DFT results

With DFT (r2SCAN), we obtain for an O atom (bonded to 4 In; 2.21 Å from the defect) at interstitial H (charge -1; as a hydroxyl; nearest metals In at 2.6 Å, In at 2.7 Å, In at 2.7 Å, In at 2.8 Å and In at 2.9 Å) in amorphous In2O3 (remark: not checked against measurements; a learned potential made the glass; it may ionize in a larger cell; metals trap two of the electrons, and in HSE06 such forms are almost never as stable as charge +1; without the cell's charged background, about 0.2 eV higher per unit of positive charge; with the core hole its sign may differ) an initial-state O 1s binding-energy shift (relative to its element's mean in the defect-free film) of 0.00 eV and an initial-state O 1s binding-energy shift (relative to the same atom without the defect) of -0.49 eV.
With transition-state theory on r2SCAN+rVV10, we obtain for tetrakis(dimethylamido)hafnium adsorbed on a full inhibitor layer of 1,3-dimethylimidazol-2-ylidene (bound by IMe → C5H7N2* + ½ H2; 3.4 per nm²) on bare W(110) (1.48 nm² cell, gas at 10 Pa) (remark: not checked against measurements; with estimated vibrations) a log10 of the equilibrium fractional coverage by the intact molecule, ignoring reactions (250 °C) of -8.9.
Calculations on polar orthorhombic Hf0.5Zr0.5O2 (space group 29) with cation-site Gd at 6.25% and compensating O vacancies on 1.56% of the O sublattice ((001)-oriented film at -3% epitaxial strain, biaxial, one Hf15Zr15Gd2O63 special quasirandom structure, uniform switching through the t-phase) with DFT (r2SCAN) (remark: the same calculation in r2SCAN+rVV10 missed its lab check; real films switch at far lower fields) yield an intrinsic coercive field from the path's steepest slope (forward) of 11.3 MV/cm and an intrinsic coercive field from the path's steepest slope (backward) of 7.6 MV/cm.
Calculations on a selenium substitutional in diamond cubic Si (charge +2, atom: Si with 3 Si at 2.35 Å and 1 Se at 2.51 Å, 2.5 Å from the defect) with r2SCAN ΔSCF (remark: such values missed their lab check; one k-point can split like atoms by about 0.3 eV; the frozen core may make Si's shifts 10 to 20% too large) yield an initial-state part of the Si 2p shift (relative to the perfect crystal) of 1.51 eV.